We ran rVV10 on HfSSe3Ti in Pm and found that its minimum optical phonon frequency ω_min at the Γ point (imaginary modes negative) is -48.89 cm⁻¹.
We ran PET-OMat-S (machine-learned potential) on the Ca-Au-In compound CaAu2In2 in I4/mmm and found that its minimum optical phonon frequency ω_min at the Γ point (imaginary modes negative) is 32.39 cm⁻¹.
We ran Stillinger-Weber (force field) on Cd4ZnSe5 in R3m and found that its minimum optical phonon frequency ω_min at the Γ point (imaginary modes negative) is 37.88 cm⁻¹.
We ran GGA-PBEsol on Ti6TaCo5 in Immm and found that its minimum optical phonon frequency ω_min at the Γ point (imaginary modes negative) is 120.1 cm⁻¹.
We ran GGA-PBEsol on rhodium zinc germanide (Rh2ZnGe) in P4/mmm and found that its minimum optical phonon frequency ω_min at the Γ point (imaginary modes negative) is 99.92 cm⁻¹.
We ran MACE-MPA-0 (machine-learned potential) on the Sc-Rh-Ag compound Sc5RhAg4 in P4/mmm and found that its minimum optical phonon frequency ω_min at the Γ point (imaginary modes negative) is 43.68 cm⁻¹.
When the La-Pd-Ag-Sn compound LaPdAgSn2 in P4/nmm is calculated with MACE-MPA-0 (machine-learned potential), the minimum optical phonon frequency ω_min at the Γ point (imaginary modes negative) is 36.51 cm⁻¹.
When the Zr-Au-Cu compound ZrAuCu in I4mm is calculated with GGA-PBEsol, the minimum optical phonon frequency ω_min at the Γ point (imaginary modes negative) is 123.6 cm⁻¹.
We ran GGA-PBEsol on AsBr6KLi2 in R-3 and found that its minimum optical phonon frequency ω_min at the Γ point (imaginary modes negative) is 57.11 cm⁻¹.
When potassium mercury chloride (K2HgCl4) in C2/m is calculated with GGA-PBEsol, the minimum optical phonon frequency ω_min at the Γ point (imaginary modes negative) is 31.89 cm⁻¹, the orientationally averaged electronic relative permittivity εr,∞ is 3.155 and the polarization-averaged long-wavelength refractive index is 1.776.
We ran PET-OMAD-S (machine-learned potential) on the Mg-Zr compound MgZr3 in Pmmn and found that its minimum optical phonon frequency ω_min at the Γ point (imaginary modes negative) is 73.52 cm⁻¹.
When Ta3W2Mo3 in Immm is calculated with EAM (force field), the minimum optical phonon frequency ω_min at the Γ point (imaginary modes negative) is 74.62 cm⁻¹.
When CGe2Si2 in Cm is calculated with MACE-MPA-0 (machine-learned potential), the minimum optical phonon frequency ω_min at the Γ point (imaginary modes negative) is 91.06 cm⁻¹.
We ran rVV10 on zirconium niobium telluride (ZrNb2Te6) in C2/m and found that its minimum optical phonon frequency ω_min at the Γ point (imaginary modes negative) is 49.55 cm⁻¹.
When IrCuO4 in I41md is calculated with GGA-PBEsol, the minimum optical phonon frequency ω_min at the Γ point (imaginary modes negative) is 123.5 cm⁻¹.
When the Pd-Au-In compound PdAuIn4 in P4/mmm is calculated with PET-OMat-S (machine-learned potential), the minimum optical phonon frequency ω_min at the Γ point (imaginary modes negative) is 69.98 cm⁻¹.
When strontium zirconium tin oxide (Sr2ZrSnO6) in P2_1/c is calculated with SevenNet-l3i5+D3(BJ) (machine-learned potential), the minimum optical phonon frequency ω_min at the Γ point (imaginary modes negative) is 93.64 cm⁻¹.
We ran r²SCAN on the Mo-Mn-Fe-Al compound MoMnFeAl in F-43m and found that its minimum optical phonon frequency ω_min at the Γ point (imaginary modes negative) is 203.3 cm⁻¹.
We ran PET-OMat-S (machine-learned potential) on the Pt-Ni-Ga compound Pt4Ni3Ga in I4/mmm and found that its minimum optical phonon frequency ω_min at the Γ point (imaginary modes negative) is 72.68 cm⁻¹.
We ran PET-OMat-S (machine-learned potential) on LaZnNiGe2 in I-4m2 and found that its minimum optical phonon frequency ω_min at the Γ point (imaginary modes negative) is 41.18 cm⁻¹.
We ran GGA-PBEsol on the Pt-Au-Cu compound Pt2AuCu in P6_3/mmc and found that its minimum optical phonon frequency ω_min at the Γ point (imaginary modes negative) is 22.62 cm⁻¹.
When Sc2MoO6 in P42/mnm is calculated with MACE-MPA-0 (machine-learned potential), the minimum optical phonon frequency ω_min at the Γ point (imaginary modes negative) is 73.42 cm⁻¹.
We ran PET-MAD-S 1.6 (machine-learned potential) on Al3AsSb2 in P6_3mc and found that its minimum optical phonon frequency ω_min at the Γ point (imaginary modes negative) is 34.65 cm⁻¹.
We ran PET-OMAD-S (machine-learned potential) on the Ca-Mg-Au-In compound CaMgAuIn in Cmc2_1 and found that its minimum optical phonon frequency ω_min at the Γ point (imaginary modes negative) is 62.17 cm⁻¹.
When tin platinum sulfide (Sn2PtS6) in C2/m is calculated with SevenNet-0+D3(BJ) (machine-learned potential), the minimum optical phonon frequency ω_min at the Γ point (imaginary modes negative) is 56.35 cm⁻¹.
We ran PET-MAD-S 1.6 (machine-learned potential) on GeSi2Ti2V in Cmmm and found that its minimum optical phonon frequency ω_min at the Γ point (imaginary modes negative) is 40.29 cm⁻¹.
We ran MACE-MPA-0 (machine-learned potential) on cesium nickel hydride (Cs2NiH4) in I4/mmm and found that its minimum optical phonon frequency ω_min at the Γ point (imaginary modes negative) is 38.16 cm⁻¹.
When the Ru-Ir-Co compound Ru2IrCo4 in R3m is calculated with r²SCAN (remark: doubtful), the minimum optical phonon frequency ω_min at the Γ point (imaginary modes negative) is 55.31 cm⁻¹.
We ran MACE-MPA-0 (machine-learned potential) on the Zn-In-Sn compound ZnInSn in F-43m and found that its minimum optical phonon frequency ω_min at the Γ point (imaginary modes negative) is 77.96 cm⁻¹.
When palladium tin sulfide (PdSnS) in Pca2_1 is calculated with r²SCAN, the minimum optical phonon frequency ω_min at the Γ point (imaginary modes negative) is 85.04 cm⁻¹.
We ran GGA-PBEsol on the Pt-Cu-In compound Pt2CuIn in I4/mmm and found that its minimum optical phonon frequency ω_min at the Γ point (imaginary modes negative) is 98.90 cm⁻¹.
When platinum copper antimonide (Pt6Cu5Sb) in Immm is calculated with GGA-PBEsol, the minimum optical phonon frequency ω_min at the Γ point (imaginary modes negative) is 65.56 cm⁻¹.